DFT-PBEsol predicts that PdFe₄Pt₂ (Cm, monoclinic) (remark: doubtful: the cell and its end members may not have kept one structure) has an energy of mixing ΔE_mix (reference states: PdPt₆ and PdFe₆, both in space group C2/m) of -111.3 meV/atom.
SevenNet-0 (machine-learned potential) gives PdFePt5 (Cm) (remark: doubtful: the cell and its end members may not have kept one structure) an energy of mixing ΔE_mix (reference states: PdPt₆ and PdFe₆, both in space group C2/m) of -22.78 meV/atom.